Calculated properties

YV₆Sn₂Ge₄ in P6/mmm, hexagonal | r2SCAN | absorption cross section per unit volume of a small sphere in water from 400 to 700 nm: 14 μm²/μm³ | absorption cross section per unit volume of a small sphere in water from 700 to 1350 nm: 4.9 μm²/μm³
Ir₂CrGa in P4/mmm, tetragonal | r2SCAN | absorption cross section per unit volume of a small sphere in water from 400 to 700 nm: 8.9 μm²/μm³ | absorption cross section per unit volume of a small sphere in water from 700 to 1350 nm: 4.0 μm²/μm³
TaNb12Al3 in Pmmm | r2SCAN | absorption cross section per unit volume of a small sphere in water from 400 to 700 nm: 12 μm²/μm³ | absorption cross section per unit volume of a small sphere in water from 700 to 1350 nm: 3.5 μm²/μm³
Y₄NiRh₂ in R3̄m, rhombohedral | r2SCAN | absorption cross section per unit volume of a small sphere in water from 400 to 700 nm: 21 μm²/μm³ | absorption cross section per unit volume of a small sphere in water from 700 to 1350 nm: 6.4 μm²/μm³